Computed values

orthorhombic CaTiO₃(100)/zinc-blende AlSb(110) heterojunction / r2SCAN+rVV10 with HSE06 band edges / hole barrier from CaTiO₃ into AlSb: -3.09 eV / electron barrier from AlSb into CaTiO₃: -0.717 eV
orthorhombic Sr₂Nb₂O₇(010)/tetragonal InGaAs₂(100) [zincblende (110)] heterojunction / r2SCAN+rVV10 with HSE06 band edges / hole barrier from Sr₂Nb₂O₇ into InGaAs₂: -4.14 eV / electron barrier from InGaAs₂ into Sr₂Nb₂O₇: -0.652 eV
Pnnm RuP2(010) on P41212 SiO2(101) / r2SCAN+rVV10 with HSE06 band edges / hole barrier from RuP₂ into SiO₂: 3.95 eV / electron barrier from SiO₂ into RuP₂: -2.56 eV
orthorhombic NdRhO₃(100)/rhombohedral Al₂O₃(112̄3) heterojunction / r2SCAN+rVV10 with HSE06 band edges (remark: 4f levels left out) / hole barrier from NdRhO₃ into Al₂O₃: 1.07 eV / electron barrier from Al₂O₃ into NdRhO₃: -4.86 eV
rhombohedral InGaZnO₄(112̄0)/trigonal Te(101̄0) heterojunction / r2SCAN+rVV10 with HSE06 band edges / hole barrier from InGaZnO₄ into Te: -2.18 eV / electron barrier from Te into InGaZnO₄: 0.391 eV
cubic GaAs(110)/rock-salt MgO(100) heterojunction / r2SCAN+rVV10 with HSE06 band edges / hole barrier from GaAs into MgO: 1.41 eV / electron barrier from MgO into GaAs: -3.98 eV; vs experiment: the interface of GaAs with MgO: conduction band offset = 2.2 eV (MgO's edge is the higher, n-type GaAs); the interface of MgO with GaAs: valence band offset = 4.2 eV (in size, (001) face, MgO on GaAs(001), photoemission)
monoclinic B₄C(010)/tetragonal LaCuOSe(101) heterojunction / r2SCAN+rVV10 with HSE06 band edges / hole barrier from B₄C into LaCuOSe: -0.527 eV / electron barrier from LaCuOSe into B₄C: 0.632 eV
rhombohedral Sr₃P₂O₈(0001)/rhombohedral MoS₂(0001) heterojunction / r2SCAN+rVV10 with HSE06 band edges / hole barrier from Sr₃P₂O₈ into MoS₂: -0.192 eV / electron barrier from MoS₂ into Sr₃P₂O₈: 5.93 eV
rhombohedral KNdS₂(101̄4)/tetragonal CdZnTe₂(112) [zincblende (110)] heterojunction / r2SCAN+rVV10 with HSE06 band edges (remark: 4f levels left out) / hole barrier from KNdS₂ into CdZnTe₂: -1.14 eV / electron barrier from CdZnTe₂ into KNdS₂: 0.403 eV
rhombohedral Bi₂Te₃(0001)/hexagonal K₃P(101̄0) heterojunction / r2SCAN+rVV10 with HSE06 band edges / hole barrier from Bi₂Te₃ into K₃P: -0.658 eV / electron barrier from K₃P into Bi₂Te₃: -1.27 eV
P4/nmm CaHI(001) on F-43m InP(110) / r2SCAN+rVV10 with HSE06 band edges / hole barrier from CaHI into InP: -1.38 eV / electron barrier from InP into CaHI: 1.16 eV
tetragonal ZnF₂(100)/tetragonal SnO₂(110) heterojunction, coincidence cell 4 / r2SCAN+rVV10 with HSE06 band edges / hole barrier from ZnF₂ into SnO₂: -1.00 eV / electron barrier from SnO₂ into ZnF₂: 2.30 eV
P42/n Ag4SiO4(101) on Fd-3m C(111) / r2SCAN+rVV10 with HSE06 band edges / hole barrier from Ag₄SiO₄ into C: 0.519 eV
cubic ZnGa₂O₄(110)/cubic RbAu(110) heterojunction / r2SCAN+rVV10 with HSE06 band edges / hole barrier from ZnGa₂O₄ into RbAu: -3.97 eV / electron barrier from RbAu into ZnGa₂O₄: 0.264 eV
cubic PbSe(110)/rhombohedral Sr₃P₂O₈(011̄2) heterojunction / r2SCAN+rVV10 with HSE06 band edges / hole barrier from PbSe into Sr₃P₂O₈: 3.40 eV / electron barrier from Sr₃P₂O₈ into PbSe: -3.82 eV
Pnma GeS(100) on P42/nmc ZrO2(101), fit 2 / r2SCAN+rVV10 with HSE06 band edges / hole barrier from GeS into ZrO₂: 3.52 eV / electron barrier from ZrO₂ into GeS: -0.484 eV